Simulation summary

gaseous IrOCl3, name: trichlorooxoiridium | binary-encounter-Bethe (BEB) theory on G0W0 levels//ωB97X-D3(BJ) (remark: not checked against measurements) | σ_ion (total, electron impact, 12 eV) 0.354 Å² | σ_ion (total, electron impact, 15 eV) 2.12 Å² | σ_ion (total, electron impact, 20 eV) 6.05 Å² | σ_ion (total, electron impact, 30 eV) 11.4 Å² | σ_ion (total, electron impact, 50 eV) 15.8 Å² | σ_ion (total, electron impact, 70 eV) 16.8 Å²
amorphous oxide with a metal composition of In:Ga:Zn = 3:1:1, nearest metal to an H on metal at interstitial H (charge -1) | r2SCAN ΔSCF (remark: not checked against measurements; a learned potential made the glass; without the cell's charged background, about 0.2 eV higher per unit of positive charge; some sites include a lasting rearrangement of the glass; most sites probably have a lower form) | mean shift in Zn 2p core-electron binding energy (ΔCEBE) across 11 sites where the atom is zinc, measured from that element's average in the defect-free film 0.11 eV | lower end of the range of Zn 2p binding-energy shifts ΔE_b at 11 Zn sites (zero at the Zn mean of the film without defects) -0.18 eV | Zn 2p BE shift vs. the defect-free film's Zn mean (highest of 11 sites occupied by Zn) 0.37 eV | average Zn 2p binding energy of the 7 sites bonded to 3 O and 1 H minus the average for Zn in the defect-free film 0.04 eV | average Zn 2p binding energy of the 4 sites bonded to 4 O and 1 H minus the average for Zn in the defect-free film 0.22 eV
aqueous-phase reaction of NH2O⁻ with SiF3-SiH3 (Si cluster model) that breaks the Si-Si bond, 3 further explicit waters, etchant at 1 mol/L, associative path | ωB97M-V/C-PCM//B3LYP-D4 (remark: this method missed its lab check; the change with temperature is unreliable) | base-10 logarithm of the per-bond Eyring rate in s⁻¹ at 80 °C and an etchant concentration of 1 mol L⁻¹ 5.4
tetragonal PbZr0.5Ti0.5O3(001) thin film (space group P4mm) with gold (001) top and bottom electrodes shorted together, 17 cation planes thick, ending in (Zr,Ti)O2, ordered alloy, fcc Au strained to fit the film, abrupt single-domain model, at the interface that the polarization points toward | r2SCAN+rVV10 (remark: not checked against measurements) | areal density of Zr(film)–Au(electrode) contacts 12.6 per nm² | shortest Zr(film)–Au(electrode) distance 3.10 Å | average contact length d_avg from zirconium in the film to gold in the electrode 3.10 Å | areal density of Ti(film)–Au(electrode) contacts 12.6 per nm² | shortest Ti(film)–Au(electrode) distance 3.12 Å | average contact length d_avg from titanium in the film to gold in the electrode 3.12 Å
a-InGaO (In:Ga = 1:2), O atom (bonded to 1 In and 2 Ga at 1.86 to 2.25 Å), defect-free, quenched sample 6 | LAK on r2SCAN geometries (remark: such values missed their lab check; a learned potential made the glass) | oxygen-17 quadrupolar coupling C_Q 5.72 MHz
4H-SiC in P6_3mc, pair made of a silicon antisite on the carbon site and vanadium at the silicon position, 4H polytype, charge 0, spin 1/2, on the quasi-cubic site of C and the quasi-cubic site of Si, about C1 symmetry, nucleus: Si with 4 C at 1.86 to 1.94 Å, 2.67 Å from the atom with the most spin | hybrid DFT (HSE06) (remark: the isotropic part lacks core polarization) | ²⁹Si isotropic hf coupling (A_xx + A_yy + A_zz)/3 -20.9 MHz | ²⁹Si anisotropic hyperfine parameter b (with A∥ = a + 2b) -0.89 MHz
CuAu-I ordered In0.5Ga0.5As in P-4m2, Si_In–V_Ga pair, In and Ga in alternate (001) planes (the real alloy is mostly random), charge -2, atom: As with 1 Ga at 2.43 Å and 2 In at 2.59 to 2.60 Å, 2.2 Å from the defect | HSE06 ΔSCF on r2SCAN geometries (remark: such values missed their lab check; one k-point can split like atoms by about 0.3 eV) | change in arsenic 3d binding energy from its perfect-crystal value -1.06 eV
NH2- and NH-covered beta-phase Si3N4(0001) (6.0 and 6.0 per nm², respectively), Cr atom (in C5CrO5; bonded to 5 C, and to N of the surface) of the adsorbed product of the step Cr(CO)6 → Cr(CO)5* + CO, coverage 0.67 per nm² | r2SCAN+rVV10 (remark: the product may have lower forms) | length of the shortest chromium–carbon bond 1.83 Å | largest bond length d(Cr–C) 1.89 Å | interatomic distance of the Cr-N bond (adsorbate to substrate) 2.23 Å | perpendicular height above the outermost heavy atom of the adsorbate-free substrate 2.2 Å
abstraction reaction NbI5 + SiCl3 → NbI4 + SiCl3I in the gas phase | PW6B95-D3(BJ)//ωB97X-D3(BJ) (remark: the same calculation in ωB97M-V missed its lab check on transition metals' reaction enthalpies) | ΔH_rxn at 298 K -163.6 kJ mol⁻¹
transition state of the gas-phase addition Nb((CH3)3CN)(N(CH3)2)3 + CH3OH → Nb((CH3)3CNH)(N(CH3)2)3(CH3O), singlet path | ωB97X-D3(BJ) | imaginary frequency magnitude 1378 1/cm | additional inter-reactant Nb–H bond distance 2.15 Å | Mayer bond index of the additional Nb–H bond joining the two reactants 0.14 | sum of Hirshfeld charges on the atoms of the first reactant 0.15 e
trisilylamine adsorbed on aminated monoclinic HfO2(001), with 3.8 bridging NH2 and 3.8 bridging OH per nm², coverage 0.95 per nm², intact | ωB97M-V//r2SCAN+rVV10 (remark: not checked against measurements; the surface is metastable, as it has a lower form) | E_ads (negative for stable adsorption) -0.80 eV
NH3-induced Si–Si bond breaking in the water-solvated silicon model cluster SiH3-SiH3, 3 further explicit waters, etchant at 1 mol/L, direct path with no adduct | ωB97M-V/SMD//B3LYP-D4 (remark: this method missed its lab check; rough, as its top isn't a saddle) | base-10 logarithm of the per-bond Eyring rate in s⁻¹ at 25 °C and an etchant concentration of 1 mol L⁻¹ -11.5 | decimal logarithm of the second-order Eyring rate coefficient per bond in dm³ mol⁻¹ s⁻¹ at 25 °C and infinite dilution -11.5
gas-phase reaction SiH[N(CH3)2]3 + Si2H6 → SiH2[N(CH3)2]2 + CH3N(CH3)SiH2SiH3 | ωB97M-V//ωB97X-D3(BJ) | Eckart tunneling correction factor for the highest transition state at 100 °C 1 | Eckart tunneling correction factor for the highest transition state at 200 °C 1 | Eckart tunneling correction factor for the highest transition state at 300 °C 1 | Eckart tunneling correction factor for the highest transition state at 400 °C 1
a-GaZnO (Ga:Zn = 5:1), O atom (bonded to 2 Ga and 1 Zn; 2.91 Å from the defect) at an O vacancy (charge +2; the missing O was bonded to 2 Ga and 1 Zn; nearest metals Zn at 2.2 Å, Ga at 2.4 Å, Ga at 2.9 Å, Zn at 3.3 Å and Ga at 3.3 Å) | DFT (r2SCAN) (remark: such values missed their lab check; a learned potential made the glass; includes a lasting rearrangement of the glass) | oxygen-17 quadrupolar coupling C_Q 5.56 MHz | asymmetry parameter η of the electric field gradient tensor 0.52
a C vacancy near the interface of SiO2 on the polar faces of 4H-SiC (model 3), 1.2 Å into the 4H-SiC from interface 1, the Si face, (0001), of 4H-SiC against SiO2, at a site bonded to 4 Si | hybrid DFT (HSE06) (remark: one site in one model; the defect moves or rebonds away from this site; this method missed its lab check) | (+2/0) charge transition level above the VBM of 4H-SiC 1.35 eV | +2/0 defect level measured down from the conduction-band bottom of 4H-SiC 1.78 eV | thermodynamic charge-state transition energy (+2/0) measured from the valence band top of amorphous SiO2 3.86 eV | E_c − E(+2/0), amorphous SiO2 3.61 eV
monolayer of SnS-type Si2SSe whose upper sublayer holds Si and S and whose lower sublayer holds Si and Se, in a form with the polar displacement turned along the zigzag axis, on the polar form's lattice | r2SCAN+rVV10 (remark: not checked against measurements; the gap closes away from the polar form, so it's sensitive to the k-mesh; the gap closes, so it's sensitive to the k-mesh) | energy relative to the polar phase 1115.93 meV per 4-atom cell
rhombohedral LaAlO3 in R-3c, interstitial He, in the lowest form on its migration path | hybrid DFT (HSE06) (remark: rough, as the host's stress is far from linear; depends on the cell's size; not checked against measurements) | algebraically smallest eigenvalue of P_ij, the elastic dipole tensor, in the 0 charge state (positive if the crystal expands) 0.6 eV | intermediate eigenvalue of the elastic dipole tensor in charge state 0 (positive for lattice expansion) 8.7 eV | largest principal value of the elastic dipole tensor in charge state 0 (positive for lattice expansion) 13.1 eV
WF6 on the (2×2) reconstruction of GaAs(100) with mixed As-S dimers on top, coverage 0.78 per nm², intact | r2SCAN+rVV10 (remark: the gap nearly closes, so it's sensitive to the cell and method) | net atoms-in-molecules (Bader) charge on the adsorbate -0.12 e | adsorption-induced vacuum level shift -0.07 eV
α-cristobalite SiO2(101) with 4.9 single silanols per nm², after adding 2.5 HF per nm², one impact of a neutral 50 eV Ar atom, incident along the normal, on a line that passes 1.30 Å from O 1.1 Å below the top and 0.26 Å from Si 2.1 Å below the top, slab at 0 K, depths below the host's highest atom, negative above it | r2SCAN molecular dynamics (remark: one trajectory, not a mean) | kinetic energy of the projectile at t = 0.8 fs 50.01 eV | kinetic energy of the projectile at t = 5 fs 49.95 eV | kinetic energy of the projectile at t = 9.2 fs 49.80 eV | kinetic energy of the projectile at t = 13.4 fs 49.53 eV | kinetic energy of the projectile at t = 17.6 fs 48.87 eV | kinetic energy of the projectile at t = 21.8 fs 45.36 eV
the reaction CHCCH(CH)O* → CHCHO* + CHC* on Rh(100) | harmonic transition-state theory on rev-vdW-DF2 (remark: this method missed its lab check on barriers) | log10(k_f/s⁻¹) at 200 °C 7.5 | log10(k_f/s⁻¹) at 300 °C 8.6 | log10(k_f/s⁻¹) at 400 °C 9.4 | log10 of the site-normalized backward rate constant in s⁻¹ at unit coverages, 300 °C -0.4
GaAlAs2 (P-4m2) with a substitutional C concentration of 6.8×10²⁰/cm³ (6.25% of Al lattice sites), ordered alloy, periodic array of neutral dopants, at the undoped r2SCAN lattice, no spin-orbit coupling | LAK on r2SCAN geometries (remark: not checked against measurements) | theoretical mean in-gap impurity-band position ⟨E_IB⟩ − E_VBM (majority spin) 1.21 eV | theoretical onset of the in-gap majority-spin impurity band (VBM set to zero) 0.91 eV | theoretical upper edge of the majority-spin impurity band in the gap, measured from the valence band maximum 1.31 eV | proportion of majority-spin in-gap impurity band states occupied by electrons 98 % | C character of the majority-spin in-gap impurity band 21 % | contribution from the neighbours of C to the impurity band in the band gap (majority spin) 39 %
Si-Si bond breaking by HF in the presence of H3O⁺ in water for silicon modeled as a Si(SiH3)3-SiH3 cluster, 3 further explicit waters, etchant at 1 mol/L, its parts already together, direct path with no adduct | LC-ωPBE-D3(BJ)/SMD//B3LYP-D4 (remark: this method missed its lab check) | largest free energy barrier at 25 °C measured from the reactants or any preceding minimum 186.5 kJ mol⁻¹ | log10 of the per-bond transition state theory rate in s⁻¹ at 25 °C with 1 M preformed etchant complex -19.9
unpassivated (110) face of rutile-structured TiO2, ordered monolayer of the carboxylic acid C9H18O2 (R-COOH → RCOO* + H*, R = octyl, H* on a surface anion) | BEEF-vdW on rev-vdW-DF2 geometries (remark: this kind of calculation missed its lab check; sensitive to the slab's thickness; at one density or more, not every molecule is bonded to the surface; at one density or more, protons moved, so the layer isn't quite the equation's product) | surface coverage that minimizes the energy per molecule (out of 2.61, 3.49 and 5.23) 2.61 molecules/nm²
amorphous In-Zn oxide (In:Zn = 1:1), O atom (bonded to 2 In and 2 Zn; 2.71 Å from the defect) at an O vacancy with one H 3.6 Å away (charge -1; as H on metal; the missing O was bonded to 1 In and 3 Zn; the metals nearest to the vacant site are In at 2.0 Å, Zn at 2.1 Å, In at 2.4 Å, In at 2.6 Å and Zn at 3.1 Å) | DFT (r2SCAN) (remark: such values missed their lab check; a learned potential made the glass; it may ionize in a larger cell; metals trap two of the electrons, and in HSE06 such forms are almost never as stable as charge +1) | oxygen-17 quadrupolar coupling C_Q 3.76 MHz | asymmetry parameter η of the electric field gradient tensor 0.60